Simulation summary

amorphous indium zinc oxide with an atomic In:Zn ratio of 1:5, O atom (bonded to 1 In and 3 Zn; to 1 In and 2 Zn without the defect; 2.95 Å from the defect) at an O vacancy holding two H (charge 0; as two H on metals; the missing O was bonded to 4 Zn; nearest metals Zn at 1.9 Å, Zn at 1.9 Å, Zn at 2.3 Å, Zn at 2.4 Å and Zn at 3.1 Å) / r²SCAN (remark: not checked against measurements; a learned potential made the glass; with the core hole its sign may differ) / O 1s binding energy shift in the initial-state approximation, relative to the O mean in the pristine film -0.17 eV / initial-state O 1s core-level binding energy shift relative to the same atom in the defect-free structure 0.20 eV
amorphous indium gallium oxide with an atomic In:Ga ratio of 2:1, O atom (bonded to 3 In; 3.07 Å from the defect) at an O vacancy (charge 0; the missing O was bonded to 1 In and 2 Ga; nearest metals In at 1.5 Å, Ga at 1.9 Å, In at 3.2 Å, Ga at 3.2 Å and Ga at 3.4 Å) / r²SCAN (remark: not checked against measurements; a learned potential made the glass; includes a lasting rearrangement of the glass; with the core hole its sign may differ) / O 1s binding energy shift in the initial-state approximation, relative to the O mean in the pristine film -0.31 eV / initial-state O 1s core-level binding energy shift relative to the same atom in the defect-free structure -0.07 eV
amorphous gallium zinc oxide with an atomic Ga:Zn ratio of 1:1, O atom (of a hydroxyl; neighbours Ga at 1.83 Å (which has 4 O), Zn at 1.95 Å (4 O); H at 0.996 Å; 1.0 Å from the defect) at interstitial H (charge -1; as a hydroxyl; nearest metals Ga at 2.4 Å, Zn at 2.5 Å, Zn at 2.5 Å, Ga at 2.8 Å and Ga at 3.0 Å) / r²SCAN (remark: not checked against measurements; a learned potential made the glass; metals trap two of the electrons; without the cell's charged background, about 0.2 eV higher per unit of positive charge; with the core hole its sign may differ) / O 1s binding energy shift in the initial-state approximation, relative to the O mean in the pristine film 0.30 eV / initial-state O 1s core-level binding energy shift relative to the same atom in the defect-free structure 0.53 eV
amorphous indium gallium zinc oxide with an atomic ratio of In:Ga:Zn = 2:1:2, O atom (of a hydroxyl; neighbours Ga at 1.98 Å (which has 4 O), In at 2.24 Å (5 O), In at 2.31 Å (6 O); H at 1.031 Å; 1.03 Å from the defect) at interstitial H (charge +1; as a hydroxyl; nearest metals In at 2.6 Å, In at 2.7 Å, Ga at 2.7 Å, In at 2.8 Å and In at 3.0 Å) / r²SCAN (remark: not checked against measurements; a learned potential made the glass; without the cell's charged background, about 0.2 eV higher per unit of positive charge; with the core hole its sign may differ) / O 1s binding energy shift in the initial-state approximation, relative to the O mean in the pristine film 0.79 eV / initial-state O 1s core-level binding energy shift relative to the same atom in the defect-free structure 0.78 eV
amorphous gallium zinc oxide with an atomic Ga:Zn ratio of 2:1, O atom (bonded to 2 Ga and 1 Zn; 3.61 Å from the defect) at an O vacancy (charge 0; the missing O was bonded to 2 Ga and 1 Zn; nearest metals Ga at 1.4 Å, Ga at 1.7 Å, Zn at 2.3 Å, Ga at 3.1 Å and Ga at 3.1 Å) / r²SCAN (remark: not checked against measurements; a learned potential made the glass; with the core hole its sign may differ) / O 1s binding energy shift in the initial-state approximation, relative to the O mean in the pristine film 0.35 eV / initial-state O 1s core-level binding energy shift relative to the same atom in the defect-free structure 0.09 eV
amorphous indium zinc oxide with an atomic In:Zn ratio of 1:2, O atom (bonded to 2 In and 3 Zn; 2.96 Å from the defect) at interstitial H (charge -1; as H on metal; nearest metals Zn at 1.6 Å, Zn at 1.7 Å, In at 2.8 Å, Zn at 2.8 Å and Zn at 3.3 Å) / r²SCAN (remark: not checked against measurements; a learned potential made the glass; usually not the lowest form at this charge; without the cell's charged background, about 0.2 eV higher per unit of positive charge; with the core hole its sign may differ) / O 1s binding energy shift in the initial-state approximation, relative to the O mean in the pristine film 0.12 eV / initial-state O 1s core-level binding energy shift relative to the same atom in the defect-free structure -0.24 eV
amorphous indium gallium zinc oxide with an atomic ratio of In:Ga:Zn = 1:3:6, O atom (bonded to 1 In, 1 Ga and 2 Zn; to 1 In, 1 Ga and 1 Zn without the defect; 3.41 Å from the defect) at an O vacancy (charge 0; the missing O was bonded to 1 In, 1 Ga and 2 Zn; nearest metals In at 1.6 Å, Ga at 1.9 Å, Zn at 2.1 Å, Zn at 2.1 Å and Zn at 3.5 Å) / r²SCAN (remark: not checked against measurements; a learned potential made the glass; with the core hole its sign may differ) / O 1s binding energy shift in the initial-state approximation, relative to the O mean in the pristine film 0.24 eV / initial-state O 1s core-level binding energy shift relative to the same atom in the defect-free structure 0.51 eV
amorphous indium gallium oxide with an atomic In:Ga ratio of 1:2, O atom (bonded to 1 In and 2 Ga; 3.10 Å from the defect) (the lower in shift of 2 such) at an O vacancy (charge 0; the missing O was bonded to 2 In and 1 Ga; nearest metals Ga at 1.4 Å, In at 2.1 Å, In at 2.5 Å, Ga at 2.9 Å and Ga at 3.3 Å) / r²SCAN (remark: not checked against measurements; a learned potential made the glass; with the core hole its sign may differ) / O 1s binding energy shift in the initial-state approximation, relative to the O mean in the pristine film -0.46 eV / initial-state O 1s core-level binding energy shift relative to the same atom in the defect-free structure -0.28 eV
amorphous InGaZnO4 generated with a cooling rate of 3 K/ps, O atom (bonded to 2 In, 1 Ga and 1 Zn; to 1 In, 1 Ga and 1 Zn without the defect; 2.43 Å from the defect) at an O vacancy holding one H (charge -1; as H on metal; the missing O was bonded to 3 Ga; nearest metals Ga at 1.7 Å, Ga at 2.0 Å, Ga at 2.2 Å, Ga at 3.0 Å and Zn at 3.3 Å) / r²SCAN (remark: not checked against measurements; a learned potential made the glass; metals trap two of the electrons, and in HSE06 such forms are almost never as stable as charge +1; without the cell's charged background, about 0.2 eV higher per unit of positive charge; with the core hole its sign may differ) / O 1s binding energy shift in the initial-state approximation, relative to the O mean in the pristine film 0.23 eV / initial-state O 1s core-level binding energy shift relative to the same atom in the defect-free structure 0.05 eV
amorphous In-Ga-Zn oxide (In:Ga:Zn = 3:1:1), O atom (bonded to 2 In and 1 Ga; 2.36 Å from the defect) at interstitial H (charge +1; as a hydroxyl; nearest metals In at 2.6 Å, In at 2.6 Å, In at 2.6 Å, Ga at 2.7 Å and In at 2.8 Å) / r²SCAN (remark: not checked against measurements; a learned potential made the glass; includes a lasting rearrangement of the glass; without the cell's charged background, about 0.2 eV higher per unit of positive charge; with the core hole its sign may differ) / O 1s binding energy shift in the initial-state approximation, relative to the O mean in the pristine film 0.33 eV / initial-state O 1s core-level binding energy shift relative to the same atom in the defect-free structure -0.20 eV
amorphous indium gallium zinc oxide with an atomic ratio of In:Ga:Zn = 5:1:6, O atom (bonded to 3 In; 2.62 Å from the defect) at interstitial H (charge -1; as H on metal; nearest metals In at 1.8 Å, In at 1.9 Å, In at 2.8 Å, Ga at 3.1 Å and In at 3.5 Å) / r²SCAN (remark: not checked against measurements; a learned potential made the glass; usually not the lowest form at this charge; includes a lasting rearrangement of the glass; without the cell's charged background, about 0.2 eV higher per unit of positive charge; with the core hole its sign may differ) / O 1s binding energy shift in the initial-state approximation, relative to the O mean in the pristine film -0.82 eV / initial-state O 1s core-level binding energy shift relative to the same atom in the defect-free structure -0.23 eV
amorphous indium gallium zinc oxide with an atomic ratio of In:Ga:Zn = 1:1:2, O atom (bonded to 1 In, 1 Ga and 2 Zn; 3.26 Å from the defect) at interstitial H (charge +1; as a hydroxyl; nearest metals Zn at 2.4 Å, Zn at 2.6 Å, Zn at 2.8 Å, Ga at 2.9 Å and In at 3.0 Å) / r²SCAN (remark: not checked against measurements; a learned potential made the glass; includes a lasting rearrangement of the glass; without the cell's charged background, about 0.2 eV higher per unit of positive charge; with the core hole its sign may differ) / O 1s binding energy shift in the initial-state approximation, relative to the O mean in the pristine film 0.11 eV / initial-state O 1s core-level binding energy shift relative to the same atom in the defect-free structure 0.03 eV
amorphous indium gallium zinc oxide with an atomic ratio of In:Ga:Zn = 1:3:2, O atom (bonded to 1 In and 2 Ga; 3.31 Å from the defect) at interstitial H (charge -1; as a hydroxyl; nearest metals Zn at 2.7 Å, Ga at 2.7 Å, Ga at 2.9 Å, In at 2.9 Å and Ga at 3.2 Å) / r²SCAN (remark: not checked against measurements; a learned potential made the glass; metals trap two of the electrons, and in HSE06 such forms are almost never as stable as charge +1; without the cell's charged background, about 0.2 eV higher per unit of positive charge; with the core hole its sign may differ) / O 1s binding energy shift in the initial-state approximation, relative to the O mean in the pristine film -0.31 eV / initial-state O 1s core-level binding energy shift relative to the same atom in the defect-free structure -0.39 eV
amorphous indium gallium zinc oxide with an atomic ratio of In:Ga:Zn = 2:1:3, O atom (bonded to 3 In and 1 Zn; 2.61 Å from the defect) at interstitial H (charge -1; as H on metal; nearest metals Zn at 1.7 Å, Zn at 1.8 Å, Zn at 1.9 Å, Ga at 3.5 Å and In at 3.5 Å) / r²SCAN (remark: not checked against measurements; a learned potential made the glass; usually not the lowest form at this charge; includes a lasting rearrangement of the glass; without the cell's charged background, about 0.2 eV higher per unit of positive charge; with the core hole its sign may differ) / O 1s binding energy shift in the initial-state approximation, relative to the O mean in the pristine film -0.07 eV / initial-state O 1s core-level binding energy shift relative to the same atom in the defect-free structure 0.08 eV
amorphous indium gallium zinc oxide with an atomic ratio of In:Ga:Zn = 1:1:4, O atom (bonded to 1 In and 2 Zn; 3.62 Å from the defect) at an O vacancy with one H 2.1 Å away (charge -1; as H on metal; the missing O was bonded to 1 Ga and 2 Zn; the metals nearest to the vacant site are Ga at 1.5 Å, Zn at 1.6 Å, Zn at 1.9 Å, Ga at 3.3 Å and Zn at 3.4 Å) / r²SCAN (remark: not checked against measurements; a learned potential made the glass; it may ionize in a larger cell; metals trap two of the electrons, and in HSE06 such forms are almost never as stable as charge +1; without the cell's charged background, about 0.2 eV higher per unit of positive charge; with the core hole its sign may differ) / O 1s binding energy shift in the initial-state approximation, relative to the O mean in the pristine film -0.64 eV / initial-state O 1s core-level binding energy shift relative to the same atom in the defect-free structure -0.02 eV
amorphous indium gallium oxide with an atomic In:Ga ratio of 1:5, O atom (bonded to 3 Ga; 3.31 Å from the defect) at interstitial H (charge +1; as a hydroxyl; nearest metals Ga at 2.3 Å, Ga at 2.6 Å, Ga at 2.8 Å, Ga at 2.8 Å and Ga at 2.8 Å) / r²SCAN (remark: not checked against measurements; a learned potential made the glass; without the cell's charged background, about 0.2 eV higher per unit of positive charge; with the core hole its sign may differ) / O 1s binding energy shift in the initial-state approximation, relative to the O mean in the pristine film 0.71 eV / initial-state O 1s core-level binding energy shift relative to the same atom in the defect-free structure 0.11 eV